Simulation summary

crystal	symmetry	case	theory	remark	result	observed
Cu<sub>5</sub>Sn	F-43m	-	hybrid DFT (HSE06)	-	density of states within about 0.4 eV of the Fermi energy 0.327 states/eV per atom	-
Cr<sub>2</sub>TiO<sub>4</sub>	Fddd	neutral O self-interstitial (O<sub>i</sub>), 28-atom host supercell	DFT (r2SCAN)	-	calculated widest DOS gap near the Fermi level E<sub>F</sub> 0.655 eV; calculated energy gap between occupied and unoccupied states 0.655 eV	-
AsSe<sub>2</sub>	C2	2D slab, 1 monolayer	r2SCAN+D3(BJ)	-	hole effective mass (harmonic mean over directions) 0.430 m0	-
NaCl-type NpP	-	-	DFT (LDA)	-	density of states within about 0.4 eV of the Fermi energy 3.056 states/eV per atom; spin polarization near the Fermi level 78.80 %; maximum local spin moment 3.214 μ_B	ordered moment 2.3 μB (NaCl type, for Np, larger of two moments in 3+3- structure)
(11-20)-oriented Nb<sub>4</sub>ZnSnC<sub>2</sub> surface	P-6m2	t<sub>film</sub> = 4.8 Å	hybrid DFT (HSE06)	-	calculated VBM–CBM gap 0.00 eV	-
Mn5Si3-type Zr5Si3	P63/mcm	Bi substituting for Zr (8-fold site), 10% Bi	rSCAN	-	density of states within about 0.4 eV of the Fermi energy 0.619 states/eV per atom	-
GdCu2In	Fm-3m	(110) surface, 7.0 Å film	PBEsol+SOC	-	surface energy per unit area 1.30 J/m2	-
(10-10)-oriented ThPtAl surface	P-62m	t<sub>film</sub> = 18.7 Å	TASK	-	density of states within about 0.2 eV of the Fermi energy 0.456 states/eV per atom	-
CaPdGa<sub>11</sub>	P-1	-	v2-sregTM	-	density of states within about 0.4 eV of the Fermi energy 0.356 states/eV per atom	-
SrCrMn2F8	No. 65	(010) face, 11.1 Å film	DFT (LDA)	not the ground state; doubtful: it includes the strain energy of another functional's geometry	surface energy per unit area 0.44 J/m2	-
ZrS2I2	C2/m	-	MACE-MPA-0+D3(BJ) (machine-learned potential)	-	bulk elastic modulus 18 GPa	-
scheelite-type LuVO<sub>4</sub>	I4<sub>1</sub>/a	substitutional La impurity at the vanadium site (La<sub>V</sub>), 25% La-doped	DFT (PBEsol)	-	net spin magnetization integrated over the cell 2 μ_B; maximum local spin moment 0.535 μ_B	-
BeHg3Te4	I-42m	(100) surface, 6.3 Å film	hybrid DFT (HSE06)	-	VBM depth below vacuum 5.82 eV	-
KPdH	Cmcm	-	DFT (r2SCAN)	-	formation enthalpy -0.27 eV atom⁻¹	-
(010)-oriented Sc<sub>2</sub>MnRh<sub>3</sub> surface	Cmmm	t<sub>film</sub> = 6.6 Å	DFT (PBEsol)	-	surface energy per unit area 1.88 J/m2	-
(001)-oriented TaRh<sub>2</sub> surface	Pnma	t<sub>film</sub> = 4.1 Å	PET-OMAD-S (machine-learned potential)	-	surface energy per unit area 2.46 J/m2	-
ScAl<sub>2</sub>B<sub>6</sub>	P6/mmm	-	DFT (r2SCAN)	-	unit cell dimension a 5.265 Å; lattice constant c 3.352 Å	-
CoPdNi2	I-4m2	neutral Ni-on-Co antisite, 32-atom cell	DFT (PBEsol)	-	density of states within about 0.4 eV of the Fermi energy 1.333 states/eV per atom; spin polarization near the Fermi level -63.11 %; net spin magnetization integrated over the cell 25.91 μ_B; maximum local spin moment 1.870 μ_B	-
WPt14Pd	P4/mmm	-	DFT (r2SCAN)	-	density of states within about 0.4 eV of the Fermi energy 1.148 states/eV per atom	-
(11-20)-oriented ordered Zr<sub>0.5</sub>Ti<sub>1.5</sub>CS surface	P3m1	t<sub>film</sub> = 6.5 Å	PET-OMat-S (machine-learned potential)	-	surface energy per unit area 2.08 J/m2	-
Pd<sub>2</sub>Au<sub>7</sub>CuSn<sub>6</sub>	Pm	-	hybrid DFT (HSE06)	-	density of states within about 0.4 eV of the Fermi energy 0.280 states/eV per atom	-
In<sub>3</sub>Ga<sub>3</sub>Se<sub>4</sub>Te<sub>2</sub>	Cm	-	HSE06@PBE	-	calculated VBM–CBM gap 1.11 eV	-
TaW<sub>4</sub>Mo<sub>3</sub>	Pmmm	-	SOGGA	-	density of states within about 0.4 eV of the Fermi energy 0.454 states/eV per atom	-
(001)-oriented HfS<sub>2</sub> surface	Fd-3m	t<sub>film</sub> = 7.7 Å	r2SCAN+D3(BJ)	-	surface energy per unit area 0.77 J/m2	-
ordered InAs<sub>0.2</sub>Sb<sub>0.8</sub>	Cm	neutral Sb vacancy (V<sub>Sb</sub>) (site 2 of 4), 30 atoms per supercell, pure elements as reference	DFT (PBEsol)	doubtful	formation energy E<sub>f</sub> 2.13 eV	-
SrCo2Al9	P6/mmm	Pt substituting for Co, 1 in 4	PET-OMat-S (machine-learned potential)	-	substitution energy -0.70 eV	-
VPt<sub>3</sub>S<sub>2</sub>Se<sub>6</sub>	Pm	2D slab, 1 monolayer	r2SCAN+D3(BJ)	-	VBM depth below vacuum 5.51 eV	-
LaIrO5	C2/c	-	AM05	-	density of states within about 0.4 eV of the Fermi energy 0.667 states/eV per atom; spin polarization near the Fermi level 12.10 %; maximum local spin moment 0.540 μ_B	-
(010)-oriented Ir<sub>3</sub>Zn<sub>2</sub>Ga surface	Cmmm	t<sub>film</sub> = 19.1 Å	DFT (r2SCAN)	-	density of states within about 0.2 eV of the Fermi energy 0.458 states/eV per atom	-
Sc2IrCo3	R-3m	neutral Sc-on-Ir antisite, 24-atom cell, from the pure elements	optB88-vdW	doubtful: it includes the strain energy of another functional's geometry	formation energy E<sub>f</sub> 2.41 eV	-
Al<sub>2</sub>NP	P3m1	neutral N vacancy (V<sub>N</sub>) (site 1 of 2), 32-atom host supercell	DFT (r2SCAN)	-	maximum local spin moment 0.051 μ_B	-
(11-20)-oriented MgTi<sub>3</sub>O<sub>6</sub> surface	R-3	t<sub>film</sub> = 7.7 Å	hybrid DFT (HSE06)	-	mean nearest-neighbour distance 1.906 Å; separation of the film's two opposite outermost atomic planes 7.004 Å; shortest nearest-neighbor distance 1.711 Å	-